Simulation summary

When Cd<sub>4</sub>STe<sub>4</sub>Zn in Cm, monoclinic is calculated with r2SCAN, the average electron effective mass is 0.10 m₀. When HgLa<sub>2</sub>Rh<sub>3</sub> in R-3m, rhombohedral is calculated with PBEsol, the stiffness matrix element C33 is 219.1 GPa, the stiffness matrix element C44 is 31.77 GPa, the ν<sub>VRH</sub> is 0.358, the aggregate compressional wave velocity V<sub>P</sub> is 4.076 km/s, the v<sub>t</sub> (polycrystal) is 1.915 km/s and the θ<sub>D</sub> from the mean sound velocity is 238.4 K. When Se<sub>6</sub>SnTi<sub>2</sub> in P-31m, trigonal (+3.6% shear, axes [11-20] and [1-100]) is calculated with r2SCAN+D3(BJ), the mean NN distance is 2.571 angstrom, the min. Sn–1NN distance is 2.662 angstrom and the d<sub>max</sub> from Sn to its first coordination shell is 2.724 angstrom. When Al<sub>4</sub>Cu<sub>2</sub>Pt in C2/m, monoclinic is calculated with HSE06 (remark: doubtful: the k-mesh, or the interpolation on it, may be too coarse), the electronic DOS in a window of about ±0.2 eV centered on the Fermi energy is 0.287 states/eV per atom. When PtRh<sub>5</sub> in P4/mmm, tetragonal is calculated with PBEsol, the D<sub>calc</sub> is 14.28 g/cm^3, the mean NN distance is 2.663 angstrom, the unit-cell edge length a is 2.688 angstrom, the c is 11.43 angstrom and the mean distance between the platinum site and the 12 closest atoms is 2.723 angstrom. When F<sub>6</sub>HPd in C2/m, monoclinic ((001) plane strained biaxially by -1.5%) is calculated with r2SCAN+D3(BJ) (remark: doubtful: the average over energy may be far from the value at the Fermi level itself, and can even change the other way), the electronic DOS in a window of about ±0.2 eV centered on the Fermi energy is 0.664 states/eV per atom. We ran mBEEF on F<sub>6</sub>ScW in Fm-3m, cubic and found that its electronic DOS in a window of about ±0.2 eV centered on the Fermi energy is 1.498 states/eV per atom. We ran r2SCAN on Cu<sub>5</sub>Ta in P-62m, hexagonal (+3% strain along [0001], no Poisson relaxation) and found that its mean NN distance is 2.583 angstrom, its min. Ta–1NN distance is 2.591 angstrom and its d<sub>max</sub> from Ta to its first coordination shell is 2.702 angstrom. We ran PET-OMat-S (machine-learned potential) on Pt<sub>5</sub>Sn<sub>2</sub> in P4/mmm, tetragonal (+2% strain applied along the [110] axis) and found that its average volume per atom is 18.2 Å^3/atom. When Ba3Ag3AuIn2 in Cm (+1% biaxial strain in the (100) plane) is calculated with PET-OMat-S (machine-learned potential), the average volume per atom is 31.4 Å^3/atom. When Mg2PbZnS4 in P3m1 is calculated with SCAN+rVV10, the average electron effective mass is 0.77 m₀. When Mn<sub>4</sub>Ni<sub>5</sub> in I4/mmm, tetragonal ((001) plane strained biaxially by -1.5%) is calculated with PBEsol (remark: not the ground state), the out-of-plane strain normal to (001) is 1.769 %.